Simulation summary

With r2SCAN0, we obtain for In5Al2GaP3Sb5 (space group Pm) (remark: doubtful: it includes the strain energy of another functional's geometry) an enthalpy of mixing ΔH_mix from the Pm end members In5Ga3P3Sb5 and In5Al3P3Sb5 of 0.001 meV atom⁻¹.